Computed values

According to r2SCAN+rVV10, one H2 molecule on free-standing monolayer 1H-MoS2 with two neighbouring S vacancies in the upper face (in its physisorption well on the upper side) (remark: the molecule can also react with the sheet) has a height of its centre of mass above the sheet's mid-plane of 3.85 Å, an in-plane separation between the molecular center of mass (COM) and the center of the defect of 1.67 angstrom, an acute angle between the molecular axis and the sheet normal of 49 degrees, a q_Bader(molecule) of -0.01 e, a shortest contact distance d_min from H in the molecule to S in the sheet of 3.34 angstrom and a shortest contact distance d_min from H in the molecule to Mo in the sheet of 3.90 angstrom.